| formula | space group | system | method | remark | density of electronic states g(E) within roughly 0.2 eV on either side of the Fermi level [states/eV per atom] |
|---|---|---|---|---|---|
| Ni3Zn3Si | R-3m | constrained to the Ni3Zn3Ga lattice | vdW-DF-C09 | doubtful | 0.477 |
| Zr4CdGa | I422 | uniaxial strain ε = -1% along [110] | LDA | - | 1.202 |